Simulation summary

[DFT (PBEsol)] fcc copper bicrystal with a Σ5 (210) symmetric tilt boundary, common axis [001] (remark: not checked against measurements): interfacial work of separation = 3.00 J/m^2
[DFT (r2SCAN)] Rh-Rh contact between fcc (001) faces with interfacial O at 3.5 at/nm², layers listed bottom to top, close-packed directions aligned (remark: this method missed its lab check; an idealized interface; it has moments that may be an artifact): work of separation along the weakest cleavage plane = 4.00 J/m^2
[DFT (r2SCAN)] Σ67 (776)[1-10] symmetric tilt grain boundary in bcc W (remark: not checked against measurements): interfacial work of separation = 5.06 J/m^2
[DFT (r2SCAN)] Σ83 (992)[1-10] symmetric tilt grain boundary in bcc Mo (remark: not checked against measurements): interfacial work of separation = 4.53 J/m^2
[DFT (r2SCAN)] the Σ31 (651)[-111] symmetric tilt grain boundary in fcc Al (remark: not checked against measurements): interfacial work of separation = 1.69 J/m^2